{"formula": "Nb3W3Al2", "sg": "R32", "xc": "r²SCAN", "remark": "without LO-TO splitting", "highest Γ-point phonon frequency [cm-1]": 322}
{"formula": "Ga2CS", "sg": "P63/mmc", "xc": "GGA-PBEsol", "remark": "without LO-TO splitting", "highest Γ-point phonon frequency [cm-1]": 462}
{"formula": "YAuO2", "sg": "P63/mmc", "xc": "GGA-PBEsol", "remark": "without LO-TO splitting", "highest Γ-point phonon frequency [cm-1]": 684}
{"formula": "AlBN2", "sg": "P-4m2", "xc": "PET-OMAD-S (machine-learned potential)", "remark": "without LO-TO splitting", "highest Γ-point phonon frequency [cm-1]": 920}